DFT results

formula  symmetry  case  method  result
N2NbOY  Pmc21  -  HSE06  calculated lowest direct bandgap 2.46 eV; calculated E_g^SOC 2.19 eV
Fe2Hf3In  P4/mmm  -  r²SCAN  Hf 5d electron count per atom (filled states) 3.1; centroid of the occupied Hf 5d PDOS (E_F = 0) -2.26 eV; Fe 3d electron count per atom (filled states) 6.9; centroid of the occupied Fe 3d PDOS (E_F = 0) -1.77 eV; In 5s electron count per atom (filled states) 1.1; centroid of the occupied In 5s PDOS (E_F = 0) -6.44 eV
RhSbSe3  Pnma  Mössbauer hyperfine parameters of 121Sb  r²SCAN  isomer shift (IS) at the Sb site relative to InSb -5.14 mm/s; Mössbauer quadrupole coupling of antimony 9.85 mm/s; main component V_zz of the EFG tensor at Sb -22.5 ×10²¹ V/m²; antimony electric field gradient (EFG) asymmetry parameter 0.15
Sr2NiPt4Sb3  P-4m2  -  r²SCAN  magnetisation μ_0M 0.055 T; spin polarization P at the Fermi energy -26 %